Calculated properties

compound  space group  functional  remark  result
LaCs<sub>3</sub>I<sub>6</sub>  No. 84  r2SCAN+rVV10  -  phonon cut-off frequency ν<sub>max</sub> 156 cm^-1; frequency of the highest longitudinal optical (LO) mode at the Γ point 156 cm^-1; mean phonon frequency 61 cm^-1; Debye temperature from the mean phonon frequency 117 K; largest gap in the vibrational density of states (VDOS) 17 cm^-1; vibrational energy at 0 K 11.4 meV per atom
Rh<sub>3</sub>HfB  No. 221  r2SCAN meta-GGA  may be too low, without LO-TO splitting  phonon cut-off frequency ν<sub>max</sub> 703 cm^-1
Cd<sub>2</sub>GeSiAs<sub>4</sub>  No. 82  r2SCAN+rVV10  -  phonon cut-off frequency ν<sub>max</sub> 397 cm^-1; frequency of the highest longitudinal optical (LO) mode at the Γ point 389 cm^-1; mean phonon frequency 178 cm^-1; Debye temperature from the mean phonon frequency 342 K; largest gap in the vibrational density of states (VDOS) 98 cm^-1; vibrational energy at 0 K 33.2 meV per atom
Tl<sub>2</sub>TeI<sub>6</sub>  No. 14  r2SCAN+rVV10  -  phonon cut-off frequency ν<sub>max</sub> 170 cm^-1; frequency of the highest longitudinal optical (LO) mode at the Γ point 170 cm^-1; mean phonon frequency 66 cm^-1; Debye temperature from the mean phonon frequency 127 K; largest gap in the vibrational density of states (VDOS) 27 cm^-1; vibrational energy at 0 K 12.3 meV per atom
InLaBa<sub>3</sub>Se<sub>6</sub>  No. 167  r2SCAN+rVV10  -  phonon cut-off frequency ν<sub>max</sub> 203 cm^-1; frequency of the highest longitudinal optical (LO) mode at the Γ point 203 cm^-1; mean phonon frequency 109 cm^-1; Debye temperature from the mean phonon frequency 209 K; largest gap in the vibrational density of states (VDOS) 0 cm^-1; vibrational energy at 0 K 20.3 meV per atom
Mn<sub>4</sub>Sm<sub>8</sub>Ba<sub>5</sub>O<sub>21</sub>  No. 87  r2SCAN+U  -  phonon cut-off frequency ν<sub>max</sub> 599 cm^-1; frequency of the highest longitudinal optical (LO) mode at the Γ point 589 cm^-1; mean phonon frequency 259 cm^-1; Debye temperature from the mean phonon frequency 498 K; largest gap in the vibrational density of states (VDOS) 0 cm^-1; vibrational energy at 0 K 48.3 meV per atom
RbZn2(BO3)Cl2  R32  r2SCAN meta-GGA  -  phonon cut-off frequency ν<sub>max</sub> 1336 cm^-1; frequency of the highest longitudinal optical (LO) mode at the Γ point 1322 cm^-1; mean phonon frequency 351 cm^-1; Debye temperature from the mean phonon frequency 673 K; largest gap in the vibrational density of states (VDOS) 287 cm^-1; vibrational energy at 0 K 65.2 meV per atom
EuPdP  P63/mmc  r2SCAN meta-GGA  -  phonon cut-off frequency ν<sub>max</sub> 324 cm^-1; mean phonon frequency 151 cm^-1; Debye temperature from the mean phonon frequency 289 K; largest gap in the vibrational density of states (VDOS) 125 cm^-1; vibrational energy at 0 K 28.1 meV per atom; specific heat capacity at constant volume c<sub>V</sub> (T = 298 K) 0.244 J/g·K